CsYHgBr6 (P312) (at 1 GPa) was studied in r²SCAN, where its volume per atom equals 37.8 Å³/atom.
Experimentally, unstrained HfO2 (phase not stated) has a band gap of 5.9 eV. rutile HfO2 (P42/mnm) (+1% biaxial strain in the (001) plane) was studied in HSE, where its calculated energy band gap equals 5.54 eV.
Ni7Ag (Fm-3m) (on the lattice of Pd7Ag) was studied in DFT-LDA, where its spin polarization near the Fermi level equals -83.42 % and its maximum atom-resolved spin moment equals 0.718 μB.
Within GGA-PBEsol, GaB2N2P (I-4m2) is found to have a second-order elastic constant C13 of 135.3 GPa, a second-order elastic constant C33 of 415.0 GPa, a second-order elastic constant C44 of 195.8 GPa, a VRH Poisson's ratio of 0.195, an estimated Vickers hardness (empirical correlation) of 24.74 GPa and a speed of sound (longitudinal, polycrystalline) of 9.957 km s⁻¹.